Simulation summary

the transition state for diffusion of O into the Rh(111) surface (the most weakly bound atom of an adsorbed layer of 10.6 O atoms/nm² (6 per cell), with the others left on the surface, between its most stable site on the surface and that up to 2.15 Å deep) was studied in rev-vdW-DF2 (remark: the saddle leads to a state with a displaced host atom), where its largest shift in a host atom's position caused by all oxygen atoms in the cell equals 1.77 Å and its elastic energy stored in the cell's host lattice by all its oxygen atoms equals 3.31 eV.
Within r²SCAN with HSE06 band edges, Ge_Hf in hafnon (HfSiO4) (remark: such peaks were too low in GaN) is found to have a peak photon energy emitted if hole capture by the -2 charge state is radiative of 2.77 eV.